Calculated properties

AgPd<sub>5</sub>InSb (space group I4mm) by MS-PBEl (remark: doubtful: the cell and its end members may not have kept one structure) -> alloy formation enthalpy from the I4/mmm parent compounds Ag<sub>6</sub>InSb and Pd<sub>6</sub>InSb -46.34 meV/atom